η-carbide Mo4Co2C, (111) surface, slab: large / learned potential, on a structure that it relaxed and DFT didn't / MLIP adsorption energy of C (MLIP-relaxed structure, no DFT relaxation) 1.11 eV / MLIP adsorption energy of O (MLIP-relaxed structure, no DFT relaxation) -1.52 eV / ΔE_C* − ΔE_O* (ML potential, geometry relaxed by the same potential and not by DFT) 2.63 eV
Fe5Al4Si (P4/mmm, No. 123), (105) surface / learned potential, on a structure that it relaxed and DFT didn't / MLIP adsorption energy of C (MLIP-relaxed structure, no DFT relaxation) 2.38 eV / MLIP adsorption energy of O (MLIP-relaxed structure, no DFT relaxation) -0.98 eV / ΔE_C* − ΔE_O* (ML potential, geometry relaxed by the same potential and not by DFT) 3.36 eV
Fe3Rh4Si (R-3m, No. 166), (11-20) surface / learned potential, on a structure that it relaxed and DFT didn't / MLIP adsorption energy of C (MLIP-relaxed structure, no DFT relaxation) 2.04 eV / MLIP adsorption energy of O (MLIP-relaxed structure, no DFT relaxation) -0.38 eV / ΔE_C* − ΔE_O* (ML potential, geometry relaxed by the same potential and not by DFT) 2.41 eV